{"formula": "Ta2NbSe6", "sg": "C2/m", "xc": "r²SCAN+rVV10", "product of resistivity and electron mean free path along the least favourable axis [×10⁻¹⁶ Ω m²]": 113}
{"formula": "Ag6LaSr2", "sg": "P6/mmm", "xc": "r2SCAN", "product of resistivity and electron mean free path along the least favourable axis [×10⁻¹⁶ Ω m²]": 24.8}
{"formula": "In2ScCa", "sg": "P4/mmm", "xc": "r2SCAN", "product of resistivity and electron mean free path along the least favourable axis [×10⁻¹⁶ Ω m²]": 18.7}
{"formula": "PdAu5Bi4", "sg": "I4", "xc": "r2SCAN", "product of resistivity and electron mean free path along the least favourable axis [×10⁻¹⁶ Ω m²]": 17.6}
{"formula": "BiGa2Sr5", "sg": "I4/mcm", "xc": "r2SCAN", "product of resistivity and electron mean free path along the least favourable axis [×10⁻¹⁶ Ω m²]": 90.4, "degree of spin polarization of the current [%]": 7}
{"formula": "SrRh6SiBi3", "sg": "P-6m2", "xc": "r2SCAN", "product of resistivity and electron mean free path along the least favourable axis [×10⁻¹⁶ Ω m²]": 29.1}
{"formula": "Ni3Mg2Sc3", "sg": "P63/mcm", "xc": "r2SCAN", "product of resistivity and electron mean free path along the least favourable axis [×10⁻¹⁶ Ω m²]": 18.3}
{"formula": "Pd7Er3P4", "sg": "C2/m", "xc": "r2SCAN", "product of resistivity and electron mean free path along the least favourable axis [×10⁻¹⁶ Ω m²]": 36.4}
{"formula": "MgCo4Sn6", "sg": "I-42m", "xc": "r2SCAN", "product of resistivity and electron mean free path along the least favourable axis [×10⁻¹⁶ Ω m²]": 35.3}
{"formula": "Al2Au4Ag3", "sg": "C2/m", "xc": "r2SCAN", "product of resistivity and electron mean free path along the least favourable axis [×10⁻¹⁶ Ω m²]": 17.3}
{"formula": "ZnPt2Rh", "sg": "Cmmm", "xc": "r2SCAN", "product of resistivity and electron mean free path along the least favourable axis [×10⁻¹⁶ Ω m²]": 8.25}
{"formula": "Ir2NiW", "sg": "I4/mmm", "xc": "r2SCAN", "product of resistivity and electron mean free path along the least favourable axis [×10⁻¹⁶ Ω m²]": 9.15, "degree of spin polarization of the current [%]": 3}
{"formula": "GaRh2Mg4Si", "sg": "P-6m2", "xc": "r2SCAN", "product of resistivity and electron mean free path along the least favourable axis [×10⁻¹⁶ Ω m²]": 42.3}
{"formula": "GaCuCo2Sc4", "sg": "R-3m", "xc": "r2SCAN", "product of resistivity and electron mean free path along the least favourable axis [×10⁻¹⁶ Ω m²]": 20.7, "degree of spin polarization of the current [%]": 45}
{"formula": "InZnPd6", "sg": "P4/mmm", "xc": "r2SCAN", "product of resistivity and electron mean free path along the least favourable axis [×10⁻¹⁶ Ω m²]": 9.15}
{"formula": "PtPd12Mg3", "sg": "P4/mmm", "xc": "r2SCAN", "product of resistivity and electron mean free path along the least favourable axis [×10⁻¹⁶ Ω m²]": 12.3}
{"formula": "Co4La", "sg": "I4/mmm", "xc": "r2SCAN", "product of resistivity and electron mean free path along the least favourable axis [×10⁻¹⁶ Ω m²]": 29.7, "degree of spin polarization of the current [%]": 61}
{"formula": "Ca3Sr7", "sg": "C2/m", "xc": "r2SCAN", "product of resistivity and electron mean free path along the least favourable axis [×10⁻¹⁶ Ω m²]": 74.4}
{"formula": "Ga3ZnPt4La2", "sg": "P-4m2", "xc": "r2SCAN", "product of resistivity and electron mean free path along the least favourable axis [×10⁻¹⁶ Ω m²]": 27.3}
{"formula": "InZn2Au4Mg", "sg": "R-3m", "xc": "r2SCAN", "product of resistivity and electron mean free path along the least favourable axis [×10⁻¹⁶ Ω m²]": 10.7}
{"formula": "Ni3Pt2Cu", "sg": "C2/m", "xc": "r2SCAN", "product of resistivity and electron mean free path along the least favourable axis [×10⁻¹⁶ Ω m²]": 13.5, "degree of spin polarization of the current [%]": 62}
{"formula": "In3Rh2MgCa2", "sg": "Cm", "xc": "r2SCAN", "product of resistivity and electron mean free path along the least favourable axis [×10⁻¹⁶ Ω m²]": 59.4}
{"formula": "IrCoTiGe", "sg": "I-4m2", "xc": "r2SCAN", "product of resistivity and electron mean free path along the least favourable axis [×10⁻¹⁶ Ω m²]": 82.7}
{"formula": "Hf4PTe5", "sg": "C2/m", "xc": "r²SCAN+rVV10", "product of resistivity and electron mean free path along the least favourable axis [×10⁻¹⁶ Ω m²]": 174}
{"formula": "Sn8Ga3In3", "sg": "Immm", "xc": "r2SCAN", "product of resistivity and electron mean free path along the least favourable axis [×10⁻¹⁶ Ω m²]": 13.8}
{"formula": "CaAg3In3", "sg": "Pmmn", "xc": "r2SCAN", "product of resistivity and electron mean free path along the least favourable axis [×10⁻¹⁶ Ω m²]": 25.9}
{"formula": "SnPt6Pd", "sg": "P4/mmm", "xc": "r2SCAN", "product of resistivity and electron mean free path along the least favourable axis [×10⁻¹⁶ Ω m²]": 8.06}
{"formula": "Ga3RuTi2", "sg": "P63/mmc", "xc": "r2SCAN", "product of resistivity and electron mean free path along the least favourable axis [×10⁻¹⁶ Ω m²]": 46.0}
{"formula": "V5Nb3", "sg": "Cmmm", "xc": "r2SCAN", "product of resistivity and electron mean free path along the least favourable axis [×10⁻¹⁶ Ω m²]": 15.7}
{"formula": "MgScLa2", "sg": "P4/mmm", "xc": "r2SCAN", "product of resistivity and electron mean free path along the least favourable axis [×10⁻¹⁶ Ω m²]": 16.9}
{"formula": "AlNi3Ge", "sg": "P-1", "xc": "r2SCAN", "product of resistivity and electron mean free path along the least favourable axis [×10⁻¹⁶ Ω m²]": 24.2}
{"formula": "AuCu4Y5", "sg": "P4/mmm", "xc": "r2SCAN", "product of resistivity and electron mean free path along the least favourable axis [×10⁻¹⁶ Ω m²]": 17.2}